At the transition-state theory on optB88-vdW//r2SCAN+rVV10 level, the reaction [C3H4F3S]* + MoO2Cl2 → Cl* + [C3H4F3S]MoO2Cl at a full inhibitor layer of CF3C2H4SH (bound by CF3C2H4SH + OH* → C3H4SF3* + H2O; 2.7 per nm²) on amorphous Al2O3 with 7.2×10¹⁴ OH/cm² (1.11 nm² cell, gas at 10 Pa) (remark: not checked against measurements; no saddle was found; one patch of a glass that a learned potential made; the products lie above the transition state; the slab has a lower form; with estimated vibrations) shows a log10 of the net rate per site in s⁻¹, ignoring competing reactions (250 °C) of 4.1, a log10 of the net rate per site in s⁻¹, ignoring competing reactions (400 °C) of 4.1 and a log10 of the net rate per site in s⁻¹, ignoring competing reactions (550 °C) of 4.1.

At the transition-state theory on optB88-vdW//r2SCAN+rVV10 level, the reaction [C5H14NSi]* + SiH2(NEt2)2 → NEt2* + [C5H14NSi]SiH2(NEt2)* (SiH2(NEt2)2 = bis(diethylamino)silane) at a full inhibitor layer of (dimethylamino)trimethylsilane (bound by SiMe3(NMe2) → SiC5H14N* + ½ H2; 1.9 per nm²) on bare Ru(0001) (1.57 nm² cell, gas at 10 Pa) (remark: not checked against measurements; from a constrained structure, not a true saddle; the final products' energy is unknown; with estimated vibrations) shows a log10 of the net rate per site in s⁻¹, ignoring competing reactions (150 °C) of -35.1, a log10 of the net rate per site in s⁻¹, ignoring competing reactions (250 °C) of -29.1 and a log10 of the net rate per site in s⁻¹, ignoring competing reactions (350 °C) of -24.9.

At the transition-state theory on r2SCAN+rVV10 level, the reaction Ti(NMe2)4 → Ti(NMe2)3* + NMe2* (Ti(NMe2)4 = tetrakis(dimethylamido)titanium) on bare W(110) slab (1.13 nm² cell, gas at 10 Pa) (remark: this method missed its lab check on sticking probabilities; the product can fall back, so it assumes a further step that takes 1 s; with estimated vibrations) shows a log10 of the net rate per site in s⁻¹, ignoring competing reactions (150 °C) of -2.9, a log10 of the net rate per site in s⁻¹, ignoring competing reactions (250 °C) of -2.3, a log10 of the net rate per site in s⁻¹, ignoring competing reactions (350 °C) of -2.0 and a log10 of the net rate per site in s⁻¹, ignoring competing reactions (450 °C) of -1.7.

At the transition-state theory on rev-vdW-DF2//r2SCAN+rVV10 level, the reaction CoCp2 → Co(C5H5)* + C5H5* (CoCp2 = bis(cyclopentadienyl)cobalt) at a full inhibitor layer of acetylacetone (enol) (bound by Hacac → C5H7O2* + ½ H2; 2.7 per nm²) on bare Cu(111) (1.48 nm² cell, gas at 10 Pa) (remark: not checked against measurements; a spectator ligand has slipped on or left its metal; from a constrained structure, not a true saddle; the inhibitors move aside, over an unknown barrier; the product can fall back, so it assumes a further step that takes 1 s; with estimated vibrations) shows a log10 of the net rate per site in s⁻¹, ignoring competing reactions (150 °C) of -15.6, a log10 of the net rate per site in s⁻¹, ignoring competing reactions (250 °C) of -13.6 and a log10 of the net rate per site in s⁻¹, ignoring competing reactions (350 °C) of -13.7.

According to transition-state theory on rev-vdW-DF2//r2SCAN+rVV10, the reaction O-H* + GeCl4 → O-GeCl3* + HCl on dried a-SiO2 with strained, exposed Si sites and 1.4 free OH/nm² (1.45 nm² cell, gas at 10 Pa) (remark: this method missed its lab check on sticking probabilities; one patch of a glass that a learned potential made; the slab has a lower form) has a log10 of the net rate per site in s⁻¹, ignoring competing reactions (150 °C) of -7.2, a log10 of the net rate per site in s⁻¹, ignoring competing reactions (250 °C) of -5.9, a log10 of the net rate per site in s⁻¹, ignoring competing reactions (350 °C) of -5.0 and a log10 of the net rate per site in s⁻¹, ignoring competing reactions (450 °C) of -4.4.

According to transition-state theory on optB88-vdW//r2SCAN+rVV10, the reaction Ru(tmm)(CO)3 → Ru(tmm)(CO)2* + CO* (Ru(tmm)(CO)3 = tricarbonyl(trimethylenemethane)ruthenium) on bare Mo(110) (1.12 nm² cell, gas at 10 Pa) (remark: r2SCAN+rVV10 missed its lab check on sticking probabilities; a lower path may exist; the adsorbed molecule has a nearly broken bond; the product can fall back, so it assumes a further step that takes 1 s) has a log10 of the net rate per site in s⁻¹, ignoring competing reactions (150 °C) of 2.1, a log10 of the net rate per site in s⁻¹, ignoring competing reactions (250 °C) of 1.8, a log10 of the net rate per site in s⁻¹, ignoring competing reactions (350 °C) of 1.7 and a log10 of the net rate per site in s⁻¹, ignoring competing reactions (450 °C) of 1.6.

At the transition-state theory on rev-vdW-DF2//r2SCAN+rVV10 level, the reaction Mo(CO)6 → Mo(CO)5* + CO at a full inhibitor layer of trichloro(propyl)silane (bound by Si(nPr)Cl3 + H* → SiC3H7Cl2* + HCl; 2.6 per nm²), less one molecule per cell, on amorphous Si3N4 with 4.3 NH2 and 4.3 NH per nm² (1.16 nm² cell, gas at 10 Pa) (remark: not checked against measurements; its edge-sharing tetrahedra may be unusually reactive; one patch of a glass that a learned potential made; the slab has a lower form; with estimated vibrations) shows a log10 of the net rate per site in s⁻¹, ignoring competing reactions (150 °C) of -19.9, a log10 of the net rate per site in s⁻¹, ignoring competing reactions (250 °C) of -16.2 and a log10 of the net rate per site in s⁻¹, ignoring competing reactions (350 °C) of -13.6.

At the transition-state theory on rev-vdW-DF2//r2SCAN+rVV10 level, the reaction O-H* + HfCl4 → O-HfCl3* + HCl at a full inhibitor layer of 3-hexyne (bound by hexyne + H* → C6H11*; 2.7 per nm²) on amorphous TiO2 with 4.1×10¹⁴ OH/cm² (1.46 nm² cell, gas at 10 Pa) (remark: not checked against measurements; a higher saddle may lie on the way; an unconfirmed saddle; one patch of a glass that a learned potential made; the rate leaves out the wait in a deeper state, so may be far too fast; the separated products may be too high; with estimated vibrations) shows a log10 of the net rate per site in s⁻¹, ignoring competing reactions (150 °C) of 1.4, a log10 of the net rate per site in s⁻¹, ignoring competing reactions (250 °C) of 3.8 and a log10 of the net rate per site in s⁻¹, ignoring competing reactions (350 °C) of 4.0.

At the transition-state theory on optB88-vdW//r2SCAN+rVV10 level, the reaction Hthd → thd* + H* (by O-H scission; Hthd = 2,2,6,6-tetramethyl-3,5-heptanedione (enol)) on amorphous HfO2 with 6.7×10¹⁴ OH/cm² (2.39 nm² cell, gas at 10 Pa) (remark: r2SCAN+rVV10 missed its lab check on sticking probabilities; a lower path may exist; an unconfirmed saddle; one patch of a glass that a learned potential made; other bonds change too; the product can fall back, so it assumes a further step that takes 1 s; with estimated vibrations) shows a log10 of the net rate per site in s⁻¹, ignoring competing reactions (150 °C) of 0.8, a log10 of the net rate per site in s⁻¹, ignoring competing reactions (250 °C) of 0.6, a log10 of the net rate per site in s⁻¹, ignoring competing reactions (350 °C) of -0.8 and a log10 of the net rate per site in s⁻¹, ignoring competing reactions (450 °C) of -2.8.

According to transition-state theory on r2SCAN+rVV10, the reaction Mo(CO)6 → Mo(CO)5* + CO on TiN(111) with θ(O) = 1 at the next N sites and θ(H) = 1/3 on top of the O (0.93 nm² cell, gas at 10 Pa) (remark: this method missed its lab check on sticking probabilities; the saddle may be that of another motion) has a log10 of the net rate per site in s⁻¹, ignoring competing reactions (150 °C) of -10.1, a log10 of the net rate per site in s⁻¹, ignoring competing reactions (250 °C) of -8.1, a log10 of the net rate per site in s⁻¹, ignoring competing reactions (350 °C) of -6.8 and a log10 of the net rate per site in s⁻¹, ignoring competing reactions (450 °C) of -5.7.

According to transition-state theory on optB88-vdW//r2SCAN+rVV10, the reaction Ru(dmpd)2 → C14H21Ru* + H* (by C-H scission; Ru(dmpd)2 = bis(2,4-dimethylpentadienyl)ruthenium) on pristine C54-TiSi2(001) (1.57 nm² cell, gas at 10 Pa) (remark: r2SCAN+rVV10 missed its lab check on sticking probabilities; a higher saddle may lie on the way; assumes that the H is carried off; crowded by its periodic images; includes a rearrangement of the surface; other bonds change too; the adsorbed molecule has a nearly broken bond; the slab has a lower form) has a log10 of the net rate per site in s⁻¹, ignoring competing reactions (150 °C) of -2.0, a log10 of the net rate per site in s⁻¹, ignoring competing reactions (250 °C) of 0.6, a log10 of the net rate per site in s⁻¹, ignoring competing reactions (350 °C) of 2.4 and a log10 of the net rate per site in s⁻¹, ignoring competing reactions (450 °C) of 3.5.

At the transition-state theory on ωB97M-V//r2SCAN+rVV10 level, the reaction [C4H9S]* + Hf(NMe2)4 → NMe2* + [C4H9S]Hf(NMe2)3 (Hf(NMe2)4 = tetrakis(dimethylamido)hafnium) at a full inhibitor layer of butanethiol (bound by BuSH + OH* → C4H9S* + H2O; 3.0 per nm²), less one molecule per cell, on hydroxylated monoclinic ZrO2(-111) facet bearing 4.5 bridging OH groups per square nanometer (1.33 nm² cell, gas at 10 Pa) (remark: not checked against measurements; no saddle was found; the adsorbed product is only the whole precursor, with a bridging ligand; the products lie above the transition state; with estimated vibrations) shows a log10 of the net rate per site in s⁻¹, ignoring competing reactions (150 °C) of -6.4, a log10 of the net rate per site in s⁻¹, ignoring competing reactions (250 °C) of -4.5 and a log10 of the net rate per site in s⁻¹, ignoring competing reactions (350 °C) of -3.2.